Calculated properties

formula  space group  case  experiment  functional  remark  result
cubic SnSi7  P-43m  -  -  MACE-MPA-0 (machine-learned potential)  -  volume per atom 22.2 Å^3/atom
rhombohedral ZnSiN2  R3m  (11-20) facet, film thickness 7.7 Å  -  HSE06@PBE  -  calculated energy band gap 2.50 eV
orthorhombic Hf2SnGeO8  Immm  neutral O self-interstitial (O_i), 36-atom supercell  -  DFT-PBE  -  calculated max. energy gap near E_F 2.453 eV; calculated energy separation between the highest filled and lowest empty states 2.453 eV
cubic V4Fe4Bi3Sb  P-43m  -  -  DFT-r2SCAN  -  density 9.725 g cm⁻³; average nearest-neighbour interatomic distance 2.524 angstrom; cell length a 5.856 angstrom; Sb–neighbour distance averaged over the 4 closest atoms 2.500 angstrom; Bi–neighbour distance averaged over the 4 closest atoms 2.547 angstrom
hexagonal Ge3C  P63mc  (10-10) facet, film thickness 15.6 Å  -  DFT-PBEsol  doubtful: the reference from which the result counts may be unsound  γ_surf 0.31 J/m²
α-cristobalite SiO2  -  -  SiO2 (phase not stated): band gap 9.0 eV (indirect)  PBE0@PBE  -  calculated energy band gap 8.09 eV
B1 LuN  -  -  band gap 1.6 eV (rock-salt)  DFT-HSE06  -  calculated energy band gap 1.06 eV
rhombohedral MgZnO2  R-3m  (11-20) facet, film thickness 9.1 Å  -  rSCAN  -  electron affinity 3.59 eV
monoclinic TiGe2O6  C2  (001) facet, film thickness 11.6 Å  -  DFT-HSE06  -  electron affinity 4.21 eV
cubic Ti  Fm-3m  (111) facet, film thickness 4.7 Å  bulk Ti (hexagonal): band gap 0 eV (a metal, no gap)  revPBE  -  calculated energy band gap 0.00 eV
hexagonal TiMoN2  P-6m2  (11-20) facet, film thickness 7.1 Å  -  DFT-PBEsol  -  vacuum work function 4.08 eV
PbSe  Cmcm  sheet, 4 layers  PbSe (Fm-3m): electron affinity 4.2 eV  PBE0@PBE  -  electron affinity 3.14 eV
NbW2GeSi5  Cm  neutral Ge-on-W antisite (next to 2 Ge and 8 Si), 27-atom cell  -  DFT-r2SCAN  -  electronic density of states near the Fermi level (within about 0.4 eV) 0.230 states/eV per atom
tetragonal Ni3Cu3Al2  P-4m2  substitutional Au impurity at the Ni site (Au_Ni) (site 2 of 3), 1 of 12 replaced  -  DFT-PBEsol  -  substitution energy E_sub 0.53 eV
Mo4SeS3Te4  -  sheet  -  DFT-HSE06  doubtful  electron affinity 4.44 eV
monoclinic WMo2S6  Cm  2D sheet, 2-layer  -  PBE+D3(BJ)  -  calculated energy band gap 1.26 eV
monoclinic IrPd2NiGe2  P21/m  -  -  DFT-PBE  -  volume per atom 14.9 Å^3/atom
orthorhombic HfTiC2  Pmmn  -  -  DFT-PBE  -  cell length a 3.182 angstrom; b 4.520 angstrom; lattice parameter c 6.353 angstrom
trigonal ZrSSe  P-3m1  2D sheet, 4-layer  -  r²SCAN+rVV10  -  ionization potential 6.23 eV
tetragonal PbS2  I4/mcm  neutral Pb vacancy defect (v_Pb), S-rich environment, 24 atoms per supercell  -  DFT-PBEsol  -  defect formation energy 0.65 eV
orthorhombic MoW2Sn6  C222  -  -  DFT-PBE  -  volume per atom 19.9 Å^3/atom
tetragonal MoWO6  P4mm  -  -  DFT-PBEsol  -  maximum zone-centre phonon frequency ω_max of the modelled cell 1016 cm-1
HfZrSe4  -  neutral Zr vacancy defect (v_Zr) in a sheet, vs. pure elements, 24 atoms/cell  -  DFT-PBEsol  doubtful: the cell's symmetry or starting geometry may have kept it from a lower structure  defect formation energy 7.33 eV
monoclinic TiPt3Si4  Pm  substitutional Ga impurity at the Si site (Ga_Si) (site 1 of 4), 1 of 16 replaced  -  SevenNet-l3i5 (machine-learned potential)  -  substitution energy E_sub -0.11 eV
orthorhombic GeSiO4  C2221  neutral O vacancy defect (v_O) (site 2 of 2), 24-atom supercell  -  DFT-PBEsol  -  avg. 1NN radial relaxation around the defect (+ outward, − inward) -0.285 angstrom; maximum host-atom displacement 0.563 angstrom
gray tin (Sn)  -  neutral vacancy (v_Sn), vs. pure elements, 32 atoms/cell  Sn (I41/amd): vacancy formation energy 11.8 kcal/mol  DFT-PBEsol  doubtful  defect formation energy 1.87 eV
monoclinic Sb3GaSeS3Te2  Cm  2D sheet, 2-layer  -  PBEsol+D3(BJ)  doubtful  electron affinity 5.37 eV
CuInSTe  R3m  (11-20) surface, 4.2 Å film  -  DFT-PBEsol  -  ionization potential 5.12 eV
trigonal SnGeSi  P3m1  (11-20) facet, hydrogen-terminated film, 8.3 Å thick  -  DFT-r2SCAN  -  ionization potential 4.64 eV
monoclinic In6Al2Sb5As3  C2  -  -  DFT-PBE  -  Sb–neighbour distance averaged over the 4 closest atoms 2.810 angstrom; As–neighbour distance averaged over the 4 closest atoms 2.667 angstrom
monoclinic Nb2Mo3  C2/m  (001) facet, film thickness 13.7 Å  -  DFT-r2SCAN  -  average nearest-neighbour interatomic distance 2.665 angstrom; height difference between the highest and lowest nuclei in the film 12.84 angstrom; minimum distance between any two atoms 2.534 angstrom
tetragonal MgAg3  I4/mmm  neutral Mg antisite on the Ag site (Mg_Ag) (site 1 of 2), Ag-rich environment, 32 atoms per supercell  -  PET-MAD-S 1.6 (machine-learned potential)  -  defect formation energy 0.45 eV